## clean TiN(100), tricarbonyl(cycloheptatriene)molybdenum adsorbed on a full inhibitor layer of pyridine (bound by pyridine → C5H4N* + ½ H2; 4.5 per nm²), less one molecule per cell,, 1.78 nm² periodic slab, gas held at 10 Pa
transition-state theory on optB88-vdW//r2SCAN+rVV10 results
remark: not checked against measurements; its electronic state is in doubt; with estimated vibrations
log10(θ) at adsorption-desorption equilibrium for the intact molecule, 250 °C, reactions ignored: -7.7

## aminated m-HfO2(001) with 3.8 bridging NH2/nm² and 3.8 bridging OH/nm², reaction Ru(tmm)(CO)3 → Ru(tmm)(CO)2* + CO (Ru(tmm)(CO)3 = tricarbonyl(trimethylenemethane)ruthenium), in-plane cell area 1.06 nm²
r2SCAN+rVV10 results
remark: the slab has a lower form
product-state length of the newly formed Ru–O bond: 2.35 Å